| Compound | Space group | Case | Method | Remark | Surface energy [J/m²] |
|---|---|---|---|---|---|
| triclinic Tl2Ba5Mn5(SO4)12 | P1 | (10-1) facet | r2SCAN+U | may be polar | 0.5 |